Calculated properties

With RPBE, we obtain for the CsCl-type NiAl Σ75 (3 -4 0)/(2 -11 10) asymmetric grain boundary (52.2°) decorated with C interstitials (MLIP stability rank 77/108 (rank 1 most stable), solute coverage 0.81 atoms/nm²) (remark: not checked against measurements; may depend on the cell's size) a solute segregation energy with respect to its preferred site in bulk NiAl (negative = favourable) of -0.34 eV.